{"compound": "BaWO4", "space_group": "Cmcm", "method": "DFT (r2SCAN)", "modulus of rigidity (G) [GPa]": 14, "Young's modulus E [GPa]": 37}
{"compound": "Ba3Co2Si2F4", "space_group": "I4/mmm", "method": "DFT (r2SCAN)", "modulus of rigidity (G) [GPa]": 31, "Young's modulus E [GPa]": 81}